Computed values

- hydroxylated α-Al2O3(0001), with 15.3 bridging OH per nm², reaction O-AlCl2* + H2O → O-AlCl(OH)* + HCl (co-reactant's ligand exchange; following O-H* + AlCl3 → O-AlCl2* + HCl; the grafted Al is bonded to one O and two OH of the surface), 1.37 nm² cell: HSE06-D3(BJ)//r²SCAN+rVV10 (remark: not checked against measurements) adsorption energy before reaction (negative if bound) -0.67 eV, energy of the separated products relative to the separated reactants 0.32 eV
- amorphous InGaZnO₄, Zn atom (bonded to 4 O; 3.23 Å from the defect) at interstitial H (charge -1; as H on metal; nearest metals Ga at 1.7 Å, Zn at 1.7 Å, Zn at 2.8 Å, Ga at 3.1 Å and Zn at 3.2 Å): r2SCAN (remark: not checked against measurements; a learned potential made the glass; usually not the lowest form at this charge; without the cell's charged background, about 0.2 eV higher per unit of positive charge; with the core hole its sign may differ) Zn 1s binding energy shift in the initial-state approximation, relative to the Zn mean in the pristine film 0.20 eV, initial-state contribution to the Zn 1s binding energy shift, referenced to the same atom with no defect present -0.16 eV
- amorphous indium zinc oxide with an atomic In:Zn ratio of 1:1, In atom (bonded to 6 O; to 5 O without the defect; 2.80 Å from the defect) at interstitial H (charge -1; as a hydroxyl; nearest metals Zn at 2.7 Å, In at 2.7 Å, In at 2.8 Å, Zn at 2.8 Å and In at 3.0 Å): LAK on r²SCAN geometries (remark: such values missed their lab check, which had only other elements; a learned potential made the glass; it may ionize in a larger cell; metals trap two of the electrons, and in HSE06 such forms are almost never as stable as charge +1; includes a lasting rearrangement of the glass) QCC C_Q for In-115 229 MHz
- gaseous Si(SiMe3)F2, name: difluoro(trimethylsilyl)silicon: binary-encounter-Bethe (BEB) theory on Hartree-Fock orbitals with an ωB97M-V threshold (remark: not checked against measurements) total cross section for ionization by electron impact at 50 eV 14.7 Å², total cross section for ionization by electron impact at 70 eV 15.8 Å², total cross section for ionization by electron impact at 100 eV 15.6 Å², total cross section for ionization by electron impact at 200 eV 12.6 Å², total cross section for ionization by electron impact at 500 eV 7.50 Å², total cross section for ionization by electron impact at 1000 eV 4.58 Å²
- diamond cubic Si (space group Fd-3m), Al on Si's site next to interstitial Cr, charge 0, spin 5/2, about C3v symmetry, nucleus: Si with 4 Si at 2.35 to 2.36 Å, 4.5 Å from the atom with the most spin, mean of 6 alike: HSE06 net spin within the atom's Voronoi cell 0.009 electrons, local s-channel spin population (PAW-sphere projection) 0.001 electrons, atomic d spin population ρ_d (PAW sphere) 0.001 electrons
- β-Si₃N₄(0001) surface with 6.0 NH₂ and 6.0 NH groups per nm², surface N atom (bonded to 2 H and Si, and to Ru of the adsorbate; donating an H bond to N; 0.1 Å above the adsorbate-free surface's top heavy atom) beside the adsorbed product of the step Ru(chd)(CO)3 → Ru(chd)(CO)2* + CO (chd = 1,3-cyclohexadiene), coverage 0.67 per nm²: PBEsol ΔSCF on r²SCAN+rVV10 geometries (remark: its lab check passed, but had no case like this; the product may have lower forms) nitrogen 1s ionisation energy referred to the adsorbate-free surface's vacuum level after calibration against a single measured line 402.53 eV, N 1s CLS relative to the substrate component 1.98 eV
- a free-standing (-111) film of 6 cation layers cut from monoclinic (P21/c) Hf0.5Zr0.5O2, Hf and Zr in alternate planes, bare, doped with 1 La for Hf and 1 interstitial H per 44 Å² cell, dopants in the outermost cation layer: r²SCAN on r²SCAN+rVV10 geometries (remark: the same calculation in r2SCAN+rVV10 missed its lab check) dopant segregation energy (mid-film reference, negative when segregation is favored) -2.659 eV per La
- the aqueous conversion of [NbO(NH2OH)(OH)3(H2O)] (distorted octahedral, singlet, ligand bound by 1 O on N, protonated at amine N) to [NbO(NH2O)(OH)2] (trigonal bipyramidal, singlet, ligand bound by 1 O on N and 1 amine N), balanced by liquid water; ligand, in any protonation state: hydroxylamine: PBE0-D3(BJ)/SMD//B3LYP-D4 with no outer waters (remark: not checked against measurements) standard Gibbs energy difference (products − reactants) at 25 °C -14.7 kJ/mol
- bare Ir(111), Xe atom (bonded to Ir of the surface) of reacted XeF2 (split into Xe (on Ir) and 2 × F (on Ir)), coverage 0.98 per nm²: PBEsol ΔSCF on r²SCAN+rVV10 geometries (remark: its lab check passed, but had no case like this; other products may be lower) Xe 3d5/2 binding energy (referenced to the Fermi level, calibrated to one measured line) 669.03 eV
- maldonite (BiAu₂), r2SCAN structure: PBEsol + Boltzmann transport with a constant relaxation time (remark: the same calculation in r2SCAN missed its lab check on Hall coefficients for a constant mean free path) low-field ordinary Hall constant at 295 K (positive if hole-like) 1.81 ×10⁻¹⁰ m³/C
- CC(C)CHCHCC* dissociation into CCHCHC(C)C* and C* on Ru(101̄5): optB88-vdW//rev-vdW-DF2 (remark: the same calculation in rev-vdW-DF2 missed its lab check) energy barrier for the surface reaction from the adsorbed initial state 1.61 eV
- interstitially incorporated Mo in amorphous Nb₂O₅, charge +3, Fermi level at mid-gap, mean over cells' lowest sites: DD-PBE0 on r²SCAN geometries (remark: not checked against measurements; a learned potential made the glass) solution energy relative to a free Mo atom -8.35 eV
- AlCl₃ on hydroxylated anatase TiO₂(001) with 4.7 terminal OH per nm², coverage 0.78 per nm², intact: HSE06-D3//r²SCAN+rVV10 (remark: not checked against measurements; the real surface's reconstruction is left out; counts from the monomer, though the vapour can be largely dimers) binding energy to the surface (negative if bound) -2.39 eV
- single Ti adatom on the Co(0001) surface, unreacted with the surface: r²SCAN+rVV10 (remark: this method missed its lab check) binding energy relative to the free atom (positive = bound) 4.98 eV
- gas-phase electron-impact dissociative ionization NbCl₅(OH₂) + e⁻ → H₂O⁺ + NbCl₅ + 2e⁻: ωB97M-V//ωB97X-D3(BJ) (remark: not checked against measurements) thermodynamic energy threshold E_thr at 0 K 13.14 eV
- unsupported 2-cation-layer (001) slab cleaved from ferroelectric o-Hf₀.₅Zr₀.₅O₂ (Pca21), polar axis c, Hf and Zr in alternate planes, 1×2 cell, with 1 × (O²⁻ added on the positive face and O²⁻ taken off on the negative face) per 53 Å² cell, faces named by its polarization as cut: r²SCAN+rVV10 (remark: not checked against measurements; the film left that phase as it relaxed, and what it became depends on the search) average M–O_2c bond length on the negative polar face 1.96 Å, mean Bader charge on O atoms coordinated to 2 cations on the negatively poled surface -1.21 e, average M–O_4c bond length on the negative polar face 2.21 Å, mean Bader charge on O atoms coordinated to 4 cations on the negatively poled surface -1.37 e
- gas-phase dissociative ionization e⁻ + GeMe3(OSiH3) → GeMe3⁺ + SiH3O + 2 e⁻: B2GP-PLYP-D3(BJ)//ωB97X-D3(BJ) (remark: not checked against measurements) thermodynamic energy threshold E_thr at 0 K 11.17 eV
- MgO (space group Fm-3m), recoiling O atom, bonded to 6 Mg, 184-atom cell at 0 K, kicked along [0.59 -0.85 -1], 46° from pointing at a bonded neighbour, on a line that passes 0.8 Å from the Mg atom 3.5 Å ahead, one trajectory after a recoil of 35.7 eV: PBEsol on r²SCAN geometries (remark: not checked against measurements) maximum potential energy along the trajectory relative to the perfect crystal 25.89 eV
- C54 TiSi₂, Ti-vacancy-assisted migration of Ti-site Ta, path: the lowest for long-range travel: PBEsol (remark: a rival form or path lies close; not checked against measurements) volume of migration, defined as +∂E_m/∂p 9.1 Å³, rate of change of the diffusion barrier with equibiaxial tensile strain in the (001) plane -129 meV/%, strain coefficient of the migration energy under uniaxial tension along [100] -30 meV/%
- thermal ALD of RuAl on Al-terminated RuAl(100) from Ru(C6H6)(chd), then AlH(CH3)2, doses: 10 Pa for 2 s then 100 Pa for 10 s, with 5 s purges, chd: 1,3-cyclohexadiene: a mean-field microkinetic model on optB88-vdW//rev-vdW-DF2 (worse than guessing on published processes) (remark: this model missed its lab check; growth from the precursor alone may be false; the model has no sink for the precursor's carbon, so any that stays limits growth; growth, off the film's composition, with solid Al4C3 favoured; the co-reactant alone keeps depositing its own metal) net Al loading per cycle at T = 300 °C 5.2 atoms/nm², net Ru loading per cycle at T = 300 °C 0.34 atoms/nm²
- polar orthorhombic (Pca21) HfO2 with Ti on 6.25% of the cation sites, (001) film at -3% biaxial strain, one quasi-random Hf30Ti2O64 cell, uniform polarization reversal with the polar and spacer layers swapping roles: HSE06 on r²SCAN+rVV10 geometries calculated band-gap energy (at the transition state) 4.8 eV
- amorphous SiO2 with 2.1 OSiMe3 and 2.1 OH per nm², band of the antisymmetric C-H stretch of CH3 bonded to Si (18 modes per cell), 1.5 nm² cell: PBEsol (remark: such values missed their lab check in r2SCAN+rVV10; one small patch, and a learned potential made the glass) harmonic vibrational frequency (intensity-weighted average) 3040 cm⁻¹
- elementary step CH₃CH(ad) → CH₃(ad) + CH(ad) on ε-TaN(101̄1) terminated by N atoms: rev-vdW-DF2 stretched C–C distance of the dissociating bond in the transition state 2.04 Å, imaginary frequency of the transition state (magnitude, rigid slab) 510 cm⁻¹, net Bader charge of the adsorbate at the transition state -1.07 e, ΔZPE‡ (forward) -0.07 eV
- gas-phase reaction SbH2(NHMe) → SbH3 + HN=CH2: ωB97M-V//PBE0-D3(BJ) (remark: not checked against measurements) Δ‡H at 298 K (one step) 302.6 kJ/mol, single-step barrier height in Gibbs free energy at 298 K and 1 bar 305 kJ/mol, single-step barrier height in Gibbs free energy at 500 K and 1 bar 307 kJ/mol, single-step barrier height in Gibbs free energy at 700 K and 1 bar 308 kJ/mol
- Si₀.₅Ge₀.₅(100) with each Si–Ge dimer capped by OH at Si and H at Ge, alternating sides along the row, etch step (*Ge)(*GeH)(*Si)Si(OH) + HCl(g) → (*Ge)(*GeH)(*Si)SiCl + H2O(g) (HCl replacing OH), at the Si that starts bonded to O at 1.66, Si at 2.36, Ge at 2.40 and Ge at 2.47 Å, whose 1.66 Å bond breaks, 1.22 nm² cell: r²SCAN+rVV10 (remark: not checked against measurements; one random arrangement of the alloy) reactant adsorption energy (negative if bound) -0.48 eV, ΔE_rxn with reactants and products at infinite separation -0.22 eV, adsorbed product complex energy with respect to the isolated reactants -0.64 eV, desorption energy E_des of the volatile product 0.42 eV
- Pt (space group Fm-3m), free-standing 0.39 nm thick (100) film, 2 atomic layers, 300 K, current along [011]: r²SCAN on rescaled PBEsol geometries (remark: not checked against measurements) ballistic-limit G/W (chemical potential shift Δμ = -0.2 eV) 5.88 G₀/nm, ballistic-limit G/W (chemical potential shift Δμ = -0.1 eV) 6.66 G₀/nm, ballistic-limit G/W (chemical potential shift Δμ = +0.1 eV) 8.92 G₀/nm, ballistic-limit G/W (chemical potential shift Δμ = +0.2 eV) 8.54 G₀/nm
- an O vacancy near the interface of amorphous HfO2 on amorphous In2O3, 1.3 Å into the amorphous In2O3 from interface 1: r2SCAN (remark: one site in one model; shallow levels aren't counted; a nearby site is lower; a lower state of another sort isn't counted; a lower structure may be missing) q for E_VBM ≤ E_F ≤ E_CBM in a-In₂O₃ 2 e
- gaseous WH2F, name: fluorodihydridotungsten: binary-encounter-Bethe (BEB) theory on Hartree-Fock orbitals with an ωB97M-V threshold (remark: not checked against measurements; Hartree-Fock's electronic state may differ from DFT's) maximum total electron ionization cross section σ_max 6.77 Å², electron energy at the peak of the ionisation cross section 78 eV
- an isolated pair of neutral B and I atoms, lowest electronic state found, relative to the separate atoms: scalar-relativistic ωB97M-V (remark: not checked against measurements) V(r = 1.8 Å) -2.548 eV, V(r = 2 Å) -3.535 eV
- strontium–cesium neutral-atom pair in isolation, lowest electronic state found, relative to the separate atoms: scalar-relativistic r²SCAN (remark: not checked against measurements) V(r = 0.35 Å) 8154.4 eV, V(r = 0.4 Å) 5586.2 eV, V(r = 0.45 Å) 3991.7 eV, V(r = 0.5 Å) 2963.7 eV, V(r = 0.6 Å) 1728.8 eV, V(r = 0.7 Å) 1025.5 eV
- one Sb atom filling a single Mo vacancy 4.1 Å beneath the Si-terminated (110) facet of Mo₃Si: RPBE on rescaled rev-vdW-DF2 geometries (remark: the same calculation in rev-vdW-DF2 missed its lab check on pure metals) E_form(Sb_Mo) with respect to SbH₃(g) − 3/2 H₂(g) and solid Mo 2.01 eV
- amorphous indium gallium oxide with an atomic In:Ga ratio of 1:5, O atom (bonded to 1 In and 2 Ga; 3.04 Å from the defect) at interstitial H (charge -1; as a hydroxyl; nearest metals Ga at 2.4 Å, Ga at 2.4 Å, In at 2.5 Å, In at 2.6 Å and Ga at 3.0 Å): r2SCAN (remark: not checked against measurements; a learned potential made the glass; metals trap two of the electrons, and in HSE06 such forms are almost never as stable as charge +1; without the cell's charged background, about 0.2 eV higher per unit of positive charge; with the core hole its sign may differ) O 1s binding energy shift in the initial-state approximation, relative to the O mean in the pristine film 0.28 eV, initial-state contribution to the O 1s binding energy shift, referenced to the same atom with no defect present 0.20 eV